Mg₃MoN₄ (110) (C2/m), 11.2 Å thick film | HSE06 | computed energy band gap: 2.69 eV
AlPSZn (R3m) | HSE06 | computed energy band gap: 3.02 eV
B₂Co₂Mg (100) (I4/mmm), 6.9 Å thick film | HSE06 | computed energy band gap: 0.00 eV
ordered ZrTe₂.₅S₀.₅ (Pm) | LAK | computed energy band gap: 0.00 eV
LaPdSiZn₂ (Imm2) | HSE06 | computed energy band gap: 0.00 eV
Ac₂CsF₇ (100) (Cmmm), 3.9 Å thick film | HSE06 | computed energy band gap: 6.92 eV
Se₃Y₂ (010) (C2/c), 6.0 Å thick film | PBEsol | computed energy band gap: 1.91 eV
BiGaPd₂Ti₂ (110) (I4̄2d), 8.6 Å thick film | PBEsol | computed energy band gap: 0.00 eV
CuH₆IrK₂ (112̄0) (P3̄m1), 11.3 Å thick film | LDA | computed energy band gap: 1.32 eV
AgO₆Ra₂Re (Fm3̄m) | HSE06 | computed energy band gap: 2.20 eV
Co₅Pd₃ (112̄0) (R3m), 6.5 Å thick film | r2SCAN+rVV10 | computed energy band gap: 0.00 eV
CrW₂ (001) (I4/mmm), 13.7 Å thick film | HSEsol | computed energy band gap: 0.00 eV